DFT results

tetragonal SrC2 (I4/mmm), -1.5% uniaxial strain along [110] | PET-OMAD-S (machine-learned potential) | strain-induced change in total energy: 1.194 meV/atom | σ (uniaxial, tension positive): -1.445 GPa
PtNi3GeSi3 (Pm), -2.4% biaxial strain in the (001) plane | MACE-MPA-0 (machine-learned potential) | strain-induced change in total energy: 11.33 meV/atom | mean in-plane normal stress in the tension-positive convention: -5.825 GPa
monoclinic zinc tungstate, +1% biaxial strain in the (100) plane | PBE | strain-induced change in total energy: 1.483 meV/atom | mean in-plane normal stress in the tension-positive convention: 2.282 GPa
orthorhombic La₂TiO₅, -1% biaxial strain in the (010) plane | r2SCAN | strain-induced change in total energy: 1.964 meV/atom | mean in-plane normal stress in the tension-positive convention: -1.812 GPa